Experimentally, HfSiO4 (amorphous) has a band gap of 6.0 eV. When hafnon (hafnium(IV) silicate) is calculated with GGA-PBEsol, the calculated band gap is 5.46 eV.

When monoclinic La2Pt3AuSn2Si2 in #5 is calculated with LDA (remark: doubtful: it includes the strain energy of another functional's geometry), the energy of mixing from La2Pt3AuSi4 and La2Pt3AuSn4 in the C2 structure is 84.03 meV/atom.